Simulation summary

We ran RPBE on ordered Sn0.75Si0.25C (space group P-43m) and found that its hole mass (harmonic mean over directions) is 0.507 m_e.
We ran r2SCAN+rVV10 on WMoSe2Te2 (space group P-6m2) (+1.2% biaxial strain in the (0001) plane) and found that its hole mass (harmonic mean over directions) is 0.605 m_e.